[DFT-r2SCAN] Ba4Au5Ge3 (Cm): minimum gold–germanium bond distance d_min = 2.57 Å, first-neighbor distance r(Au–Au) = 2.84 Å, minimum barium–gold bond distance d_min = 3.24 Å
[DFT-r2SCAN] Y3Ir2 (R-3c): ρλ along the worst axis = 26.2 ×10⁻¹⁶ Ω m²
[DFT-r2SCAN] V2Rh3Pd3 (Pmmm): Curie temperature = 274 K, molecular-field ordering temperature = 332 K, Weiss temperature = 332 K, energy width of the spin-wave spectrum = 275 meV
[r²SCAN+U+rVV10] Cs3LiCu2Br8 (C2/m): cell volume per atom = 33 Å3/atom
[DFT-r2SCAN] HfTa5W6 (Immm): real relative permittivity (n² − k²) at 633 nm = -2.6, imaginary part of the dielectric function at 633 nm = 13
[r²SCAN+rVV10] Ba8PtGa2 (C2/m): total magnetic moment per atom = 0.0 μB/atom
[DFT-r2SCAN] La8Au2In (C2/m): real relative permittivity (n² − k²) at 633 nm = -11, imaginary part of the dielectric function at 633 nm = 23
[DFT-r2SCAN] B2 AuCd (Pm-3m): 450 nm reflectance = 84 %, 550 nm reflectance = 83 %, 633 nm reflectance = 77 %, 650 nm reflectance = 76 %
[r²SCAN+U] LiTlNiF6 (P42nm): site-averaged Ni spin moment (incl. induced contributions) = 2 Bohr magnetons
[DFT-r2SCAN] BiWO4F (C2/m): me* = 2.30 m_0
[DFT-r2SCAN] Mg3ZnIn2 (P4/mmm): interband ε2 at 3 eV = 6.2, interband ε2 at 5 eV = 1.2
[r²SCAN+rVV10] Sr3Ce2PuAs6 (C2/m): hull distance = 5 meV per atom, cohesive energy (E_coh) = 4.50 eV atom⁻¹, crystallographic density Dx = 6.08 g cm⁻³, E_form (SOC) = -1.464 eV atom⁻¹
[DFT-r2SCAN] TbCuSb2 (P4/nmm): intraband plasma frequency = 5.08 eV, square root of the mean-square Fermi velocity = 8.77 ×10⁵ m/s, resistivity–mean free path product (ρλ) = 19.6 ×10⁻¹⁶ Ω m², lowest free-carrier plasma energy = 2.21 eV, plasma frequency along the direction where it is highest = 6.03 eV, ρ × λ (best axis) = 14.6 ×10⁻¹⁶ Ω m²
[r²SCAN+rVV10] C6H10N4 (P21/c): me* at 4° from [10−1] = 0.98 m_0, me* at 17° from [101] = 2.0 m_0, effective mass of electrons along the crystallographic b axis = 43 m_0
[DFT-r2SCAN] Sc4AuAl12 (Im-3m): E_f = -0.4 eV atom⁻¹
[r²SCAN+rVV10] Ba2AuBi (Fm-3m): density-of-states mass of conduction electrons = 0.87 m_0, electron effective density of states (Nc) at 300 K = 2e+19 cm^-3, energy difference between the first and second conduction bands = 0.72 eV, mh* = 0.26 m_0, valence band DOS mass = 1.4 m_0, hole effective density of states (Nv) at 300 K = 4.3e+19 cm^-3
[r²SCAN+rVV10 shifted to the HSE06 gap] Ba2ZrS4 (P21/m): nb(589 nm) = 2.32, n (λ = 589 nm, E at 9° to c) = 2.33, principal refractive index at 589 nm (axis close to the bc-plane normal) = 2.36
[r²SCAN+U] Mn2TiV3(PO4)6 (P1): stiffness coefficient c24 = 9.3 GPa, stiffness coefficient c25 = 3.3 GPa, stiffness coefficient c26 = 16.9 GPa, stiffness coefficient c34 = 5.4 GPa, stiffness coefficient c35 = -15.1 GPa, stiffness coefficient c36 = 1.6 GPa
[r²SCAN+U] FeV3O8 (Cm): minimum vanadium–oxygen bond distance d_min = 1.63 Å, minimum iron–oxygen bond distance d_min = 1.94 Å
[DFT-r2SCAN] YMg3Pd (P21/m): intraband plasma frequency = 3.81 eV, square root of the mean-square Fermi velocity = 5.25 ×10⁵ m/s, resistivity–mean free path product (ρλ) = 19.2 ×10⁻¹⁶ Ω m², lowest free-carrier plasma energy = 3.53 eV, plasma frequency along the direction where it is highest = 4.28 eV, ρ × λ (best axis) = 15.8 ×10⁻¹⁶ Ω m²
[r²SCAN+rVV10] K2AgCeCl8 (P-1): E_f = -1.8 eV atom⁻¹
[r²SCAN+rVV10] TlCdBr2Cl (P4/mmm): ΔE(VB1–VB2) = 0.10 eV
[DFT-HSE06] Cs2SrPbBr6 (P4/mmm): calculated direct band gap = 2.87 eV, calculated band gap including spin-orbit coupling = 1.87 eV, calculated minimum vertical band gap in the presence of SOC = 1.87 eV
[DFT-r2SCAN] ZnGeO3 (C2/c): stiffness coefficient c44 = 73.3 GPa, stiffness coefficient c55 = 42.7 GPa, stiffness coefficient c66 = 42.0 GPa, stiffness coefficient c15 = 45.3 GPa, stiffness coefficient c25 = 37.7 GPa, stiffness coefficient c35 = 20.8 GPa